{"compound": "monoclinic ZrO2", "space_group": "P21/c", "system": "F on O's site next to Sr on Zr's site, charge 0, spin 1/2, on the O site with 3 Zr at a mean 2.09 Å, about C1 symmetry, nucleus: Sr with 1 F at 2.30 Å and 6 O at 2.32 to 2.48 Å, part of the defect, 2.38 Å from the atom with the most spin", "method": "PBEsol on HSE06 geometries", "remark": "this charge is never the stable one; the isotropic part lacks core polarization", "isotropic hyperfine interaction constant A_iso for ⁸⁷Sr [MHz]": -14.2, "axial hyperfine constant b(⁸⁷Sr) (with A∥ = a + 2b) [MHz]": -5.65}